DFT results

DFT-r2SCAN gives intermetallic MgVCoRu (space group F-43m, #216) a mean Bader charge on magnesium atoms of 1.58 e, a mean Bader charge on vanadium atoms of 1.00 e, a mean Bader charge on cobalt atoms of -0.93 e and a mean Bader charge on ruthenium atoms of -1.65 e.
DFT-r2SCAN predicts that intermetallic Nb<sub>3</sub>MoRu<sub>2</sub> (space group Cmmm, #65) has a reflectivity (450 nm) of 61 %, a reflectivity (550 nm) of 64 %, a reflectivity (633 nm) of 62 % and a reflectivity (650 nm) of 62 %.